- reaction Ru(PhEt)(chd)* + O* → Ru(cyclo[CH2CHCHCHCHCH])(PhEt)* + OH* on Ru(0001), PhEt: ethylbenzene, chd: 1,3-cyclohexadiene: RPBE//rev-vdW-DF2 activation barrier from the separately adsorbed reactants 1.93 eV
- acac* + H2O* → Hacac* + OH* on Mo(111), Hacac: acetylacetone (enol), acac: acetylacetonate: RPBE//rev-vdW-DF2 activation barrier from the separately adsorbed reactants 0.14 eV
- hfac* + N2H4* → Hhfac* + NH2NH* on Rh(111), Hhfac: hexafluoroacetylacetone (enol), hfac: hexafluoroacetylacetonate: rev-vdW-DF2 (remark: this method missed its lab check; the saddle has no imaginary mode on a rigid slab; a lower minimum lies just before the saddle; the top lies below the separated reactants or products) activation barrier from the separately adsorbed reactants -0.12 eV